{"formula": "Mo Σ11(113) GB + S (interstitial, site 2)", "xc": "r2SCAN (our DFT code, on a learned potential's structure, cutoff ev: 600, lead ang: 30, mesh ang: 28, transmission mesh ang: 130)", "RA product [fΩ m²]": 1.030}
{"formula": "Σ9(221) grain boundary in Rh with Si in hole 2 and B for its roomy atom and Si for its tight atom", "xc": "LDA (CP2K, on a learned potential's structure, grid ry: 600, mesh ang: 28, transmission mesh ang: 130)", "RA product [fΩ m²]": 0.804}